CaCl₂EuH₂O₂ (space group #156) by r²SCAN+SOC => magnetic anisotropy constant 1.02 MJ/m³, magnetic anisotropy energy 0.86 meV per magnetic atom, magnetic anisotropy field 4.3 T, magnetic hardness parameter 1.88, bound on the energy product 72 kJ/m³
AsCdGeP (space group #24) by DFT-r2SCAN => rms displacement at 298 K (Cd, a) 0.118 Å, rms displacement at 298 K (Cd, b) 0.115 Å, rms displacement at 298 K (Cd, c) 0.124 Å, rms displacement at 298 K (Ge, a) 0.092 Å, rms displacement at 298 K (Ge, b) 0.091 Å, rms displacement at 298 K (Ge, c) 0.088 Å
amorphous Ga7Te78Se15 by r²SCAN+rVV10 => formation energy 0.013 eV/atom
intermetallic NbNi₂Ru (space group #123) by DFT-r2SCAN => universal anisotropy index 0.92
intermetallic Pd₉PtCu₂ (space group #123) by r²SCAN+SOC => magnetic anisotropy constant -1.82 MJ/m³, magnetic anisotropy energy -0.22 meV per magnetic atom
clinopyroxene Ge₂LiO₆V by r²SCAN+SOC => orbital moments (spins along [1 0 −0.59], V) -0.038 μB
IrPtGe₂ (iridium platinum germanide) (space group #31) by DFT-r2SCAN => field gradient Vzz (Ir) 11.1 ×10²¹ V/m², field gradient's asymmetry (Ir) 0.34, quadrupole coupling size (Ir) 219 MHz, highest NQR line (Ir) 112 MHz, field gradient Vzz (Pt) 15.1 ×10²¹ V/m², field gradient's asymmetry (Pt) 0.58
Ba₇Au₂N₂ (barium gold nitride) (space group #12) by DFT-r2SCAN => field gradient Vzz (Au) -8.83 ×10²¹ V/m², field gradient's asymmetry (Au) 0.12, quadrupole coupling size (Au) 117 MHz, highest NQR line (Au) 58.5 MHz
cubic ZnTe(110) covered by orthorhombic BiInO₃(010) by r²SCAN+rVV10 with HSE06 band edges (remark: this method missed its lab check) => conduction offset (film less substrate) -0.02 eV
NaV₂Br₈ (sodium vanadium bromide) (space group #12) by DFT-r2SCAN => spin wave stiffness 182 meV Å², exchange stiffness 0.61 pJ/m
AuRb₂S₄Sb (space group #57) by r²SCAN+rVV10 => field gradient Vzz (Au) -55.7 ×10²¹ V/m², field gradient's asymmetry (Au) 0.04, quadrupole coupling size (Au) 737 MHz, highest NQR line (Au) 369 MHz
post-perovskite CaPtO₃(110) covered by cubic antiperovskite Sr₃BiN(110) by r²SCAN+rVV10 with HSE06 band edges (remark: this method missed its lab check) => valence offset (film less substrate) 1.10 eV
C₁₂H₁₇N₃O₃ (space group #2) by r²SCAN+rVV10 shifted to the HSE06 gap => Abbe number 3.9
intermetallic Y₃RhIr₂Sn₃ (space group #189), 193Ir Mössbauer parameters by DFT-r2SCAN => quadrupole splitting (Ir) 6.90 mm/s, field gradient Vzz (Ir) 44.8 ×10²¹ V/m², field gradient's asymmetry (Ir) 0.00
Li₂MnSnS₄ (lithium manganese tin sulfide) (space group #7) by DFT-r2SCAN => rms displacement along one axis at 298 K (Li) 0.149 Å, rms displacement along one axis at 298 K (Mn) 0.122 Å, rms displacement along one axis at 298 K (Sn) 0.107 Å, rms displacement along one axis at 298 K (S) 0.118 Å
Nb₂IrB₂ (niobium iridium boride) (space group #71) by DFT-r2SCAN => field gradient Vzz (Ir) 9.79 ×10²¹ V/m², field gradient's asymmetry (Ir) 0.27
La3Pt2Ga3 (space group Cmcm) by DFT-r2SCAN => field gradient Vzz (Pt) 40.2 ×10²¹ V/m², field gradient's asymmetry (Pt) 0.08
LaIr₂O₆ (lanthanum iridium oxide) (space group #162) by r²SCAN shifted to the HSE06 gap => direct absorption at 589 nm 7.3 per μm
Sr₂InZrS₅ (strontium indium zirconium sulfide) (space group #36) by r²SCAN shifted to the HSE06 gap => direct absorption at 589 nm 4.3 per μm
intermetallic MnRuPdAl (space group #216) by r²SCAN+SOC => orbital moments (spins along [1 −1 1], Mn) 0.019 μB, orbital moments (spins along [1 −1 1], Al) -0.003 μB, orbital moments (spins along [110], Mn) 0.019 μB
scandium sesquitelluride (space group #11) by HSE06+SOC => undoped Seebeck coefficient (best conducting, 600 K) -2 μV/K
magnesium carbodiimide (space group #194), at 300 K by DFT-r2SCAN => lattice thermal conductivity within one 100 nm grain (a) 21 W/(m K), lattice thermal conductivity within one 100 nm grain (b) 21 W/(m K), lattice thermal conductivity within one 100 nm grain (c) 18 W/(m K)
intermetallic CrNiRu (space group #11) by r²SCAN+SOC => orbital moments (spins along b, Cr) -0.004 μB, orbital moments (spins along b, Ru) 0.024 μB, orbital moments (spins along [1 0 0.83], Cr) -0.005 μB, orbital moments (spins along [1 0 0.83], Ru) 0.027 μB
Sr₂NiFeO₆ (strontium nickel iron oxide) (space group #225) by DFT-r2SCAN => spin wave stiffness 647 meV Å², exchange stiffness 11 pJ/m